According to DFT-PBEsol, substitutional Ta at the Σ5(310)[001] symmetric tilt grain boundary in fcc Cu (0.20 nm² of boundary per Ta atom, tensile test along the boundary normal at T = 0 K, in-plane lattice constants held fixed, 40-site bicrystal, shortest in-plane dimension 3.6 Å, boundary separation 12 Å) (remark: not checked against measurements) has an ideal tensile strength change Δσ$_{max}$/σ$_{max}$(clean GB) of 26.1 %.